Calculated properties

At the r²SCAN+rVV10 level, PtSbTe (Pmn21, #31) shows an electric field gradient V_zz at Pt of -4.92 ×10²¹ V/m² and a η_Q(Pt) of 0.60. At the DFT (r2SCAN) level, IrAl2 (Cmcm, #63) shows a lowest plasmon frequency of 19.31 eV and a hyperbolic bandwidth of 0.76 eV. At the hybrid DFT (HSE06) level, a vacancy of O next to a vacancy of O in α-quartz GeO2 (P3121) (remark: v_O–v_O(+2) may not be converged) shows a metastable (3+/2+) CTL above the VBM of 1.47 eV, a metastable (3+/2+) CTL below the CBM of 4.08 eV, a metastable (2+/+) CTL above the VBM of 3.35 eV and a metastable (2+/+) CTL below the CBM of 2.20 eV. At the DFT (r2SCAN) level, MnVSe3 (P21/m, #11) shows a total magnetic moment per atom of 1.2 μ_B/atom. According to DFT (r2SCAN), CrPd6Au5 (Immm, #71) has an absolute value of the nuclear quadrupole coupling constant of chromium of 1.20 MHz. At the r²SCAN + spin-orbit coupling level, ZrCo5B2 (Immm, #71) shows a Zr orbital moment for magnetization along the c axis of -0.010 Bohr magnetons and a m_L(Zr) with spins along the a direction of -0.012 Bohr magnetons. At the r²SCAN with HSE06 band edges level, Nb on Ga's site in Ba2GaNbO6 (Fm-3m) (remark: further charges may be stable) shows a zero-phonon line energy E_ZPL for capture of a hole by the defect with charge +1 of 3.87 eV, a lattice relaxation energy for hole capture by the +1 charge state of 0.74 eV, a ⟨ħω⟩ (h⁺ capture, initial q = +1) of 89 meV, a lower limit of the Huang-Rhys parameter for hole capture at q = +1 of 8.3, a classical barrier height E_b for nonradiative h⁺ capture at q = +1 of 3.31 eV and an emission peak energy for radiative hole capture in charge state +1 of 3.13 eV. At the DFT (r2SCAN) level, VCu3Zn2 (P4/mmm, #123) shows an energy above the hull (EAH) of 43 meV per atom. According to r²SCAN + spin-orbit coupling, Hf4VN4 (I4/m, #87) has a Hf orbital moment for magnetization along the c axis of -0.024 Bohr magnetons, a m_L(Hf) with spins along the a direction of -0.011 Bohr magnetons and a m_L(V) with spins along the a direction of 0.015 Bohr magnetons. At the DFT (r2SCAN) level, Ag3NSeO3 (R3c) shows a square root of the c-axis mean-square displacement (MSD) of Ag at 298 K of 0.158 Å, a root-mean-square displacement of silver perpendicular to the c axis at 298 K of 0.159 Å, a square root of the c-axis mean-square displacement (MSD) of N at 298 K of 0.122 Å, a root-mean-square displacement of nitrogen perpendicular to the c axis at 298 K of 0.137 Å, a square root of the c-axis mean-square displacement (MSD) of Se at 298 K of 0.117 Å and a root-mean-square displacement of selenium perpendicular to the c axis at 298 K of 0.108 Å. According to r²SCAN + spin-orbit coupling, NaCrSnS4 (Pm) has a μ_orb of Cr (spins ∥ [1 0 −0.30]) of -0.018 Bohr magnetons and a Cr orbital magnetic moment (spin quantization axis along b) of -0.017 Bohr magnetons. According to r²SCAN + spin-orbit coupling, MnFeAl2 (I4/mmm, #139) has a Mn orbital moment for magnetization along the c axis of 0.019 Bohr magnetons, a Fe orbital moment for magnetization along the c axis of 0.047 Bohr magnetons, a m_L(Mn) with spins along the a direction of 0.016 Bohr magnetons and a m_L(Fe) with spins along the a direction of 0.047 Bohr magnetons. At the r²SCAN + spin-orbit coupling level, TlCuHfSe3 (Cmcm) (remark: The undoped crystal's own electrons and holes change the coefficient by 10 μV/K or more up to 10¹⁸ per cm³ at 600 K and up to 10¹⁹ at 900 K, and the second set's often at heavier doping and lower temperature too. Those values hang on the gap, and on giving electrons and holes the same relaxation time. r2SCAN usually makes a gap too narrow. HSE06 gives these bands a gap of 1.19 eV) shows an undoped electrical conductivity over relaxation time along the c axis at 300 K of 3.4e-06 ×10¹⁸ per Ω m s. According to r²SCAN+U, Fr2SrV4O12 (P4/mmm, #123) (T = 300 K) has a median free path of the heat carriers of 2.8 nm and a thermal-conductivity-weighted median phonon lifetime of 1.5 ps. According to r²SCAN+rVV10, cubic SrPd2(111) on top of orthorhombic Si2N2O(100) (remark: this method failed a lab check: work of separation) has a work of separation W_sep of 2.47 J/m^2. At the r²SCAN+rVV10 level, Rb2Hg2PdCl8 (C2/m, #12) shows an absolute value of the nuclear quadrupole coupling constant of mercury of 463 MHz and a highest pure quadrupole resonance frequency of mercury of 236 MHz.